Computed values

Crystal & Symmetry & Theory & Result \\
\hline
tetragonal Pb$_2$RuTiO$_6$ & I4/m & SCAN & density of states within about 0.2 eV of the Fermi energy 0.229 states/eV per atom; spin polarization ratio near the Fermi energy -100 %; largest local spin magnetic moment μ$_{spin}$ 1.392 μB \\
tetragonal HfCo$_2$Si$_2$ & I4/mmm & revPBE & density of states within about 0.2 eV of the Fermi energy 0.539 states/eV per atom \\